Simulation summary

NaAg2ScBr6 (R3) was studied in r2SCAN+rVV10, where its mean Bader basin volume V_Bader of Na equals 9.3 Å^3, its mean Bader basin volume V_Bader of Ag equals 20.5 Å^3, its mean Bader basin volume V_Bader of Sc equals 10.4 Å^3 and its mean Bader basin volume V_Bader of Br equals 35.2 Å^3.

Within r2SCAN+rVV10, VO2F (Pbcm, no. 57) is found to have a conduction-band density-of-states effective mass of 9.8 m0, a NC (300 K) of 7.7e+20 cm⁻³, a spacing of the two lowest CBs of 0.06 eV, an effective mass of a hole (m*h) of 3.1 m0, a hole DOS mass mdh of 3.6 m0 and a valence band effective density of states Nv at 300 K of 1.7e+20 cm⁻³.

Within r2SCAN, CaNi2Ge2 (I4/mmm, no. 139) is found to have an unscreened free-carrier plasma energy ħω_p of 5.34 eV, a lowest-energy plasmon of 16.06 eV, a plasmonic quality factor −ε1/ε2 at 633 nm of 0.20, a solar absorptance at zero transmittance of 41 %, a visible light transmittance of a 10 nm film of 45 % and a width of the photon-energy range with hyperbolic dispersion of 0.00 eV.

Within r2SCAN+rVV10, C8H10N14O4 (P-1, no. 2) is found to have a stiffness matrix element C45 of -0.7 GPa, a stiffness matrix element C46 of -0.1 GPa and a stiffness matrix element C56 of 2.5 GPa.

MnScInTe3 (P21/m, no. 11) was studied in r2SCAN+rVV10, where its net spin moment equals 0.00 μB/atom.

AgGa3Al2 (C2/m, no. 12) was studied in r2SCAN, where its 3p-projected electron count per Al site in the occupied bands equals 2.0 and its centroid of the occupied Al 3p PDOS (EF = 0) equals -4.45 eV.

Ta2Au (Fmmm, no. 69) was studied in r2SCAN, where its dNN(Au–Au) equals 2.82 Å and its dNN(Ta–Ta) equals 2.82 Å.

Within HSE06, Zn2GeSiAs4 (I-42m, no. 121) is found to have a calculated Eg of 0.45 eV.